First-principles data

| Crystal | Case | Theory | Remark | Result |
|---|---|---|---|---|
| amorphous HfO2 with 6.7 OH/nm² | reaction O-H* + Y(MeCp)3 → O-Y(MeCp)2* + MeCpH (Y(MeCp)3 = tris(methylcyclopentadienyl)yttrium) at a full inhibitor layer of (dimethylamino)trimethylsilane (bound by SiMe3(NMe2) + H* → SiC3H9* + C2H7N; 2.5 per nm²), cell footprint 1.19 nm², gas pressure set to 10 Pa | transition-state theory on ωB97M-V//r2SCAN+rVV10 | not checked against measurements; a surface atom is drawn up, over an unknown barrier; an unconfirmed saddle; one patch of a glass that a learned potential made; with estimated vibrations | Arrhenius activation energy of the reaction from the adsorbed state (250 °C) 2.54 eV; log10 of the rate constant of the reaction from the adsorbed state in s⁻¹ (250 °C) -13.4; log10 of the reverse rate constant in s⁻¹ (250 °C) 6.2; log10 of the reaction probability per collision (250 °C) -22.4 |
| amorphous SiO2 with 4.1 OH/nm² | reaction O-[C3H9Si]* + Mo(MeCp)(CO)2(NO) → O-Mo(CO)2(NO)* + [C3H9Si]MeCp (Mo(MeCp)(CO)2(NO) = dicarbonyl(methylcyclopentadienyl)(nitrosyl)molybdenum) at a full inhibitor layer of (dimethylamino)trimethylsilane (bound by SiMe3(NMe2) + H* → SiC3H9* + C2H7N; 2.8 per nm²), cell footprint 1.45 nm², gas pressure set to 10 Pa | transition-state theory on r2SCAN+rVV10 | not checked against measurements; from a constrained structure, not a true saddle; one patch of a glass that a learned potential made; the final products' energy is unknown; the slab has a lower form; with estimated vibrations | log10 of the net rate per site in s⁻¹, ignoring competing reactions (150 °C) -44.6; log10 of the net rate per site in s⁻¹, ignoring competing reactions (250 °C) -36.3; log10 of the net rate per site in s⁻¹, ignoring competing reactions (350 °C) -30.6 |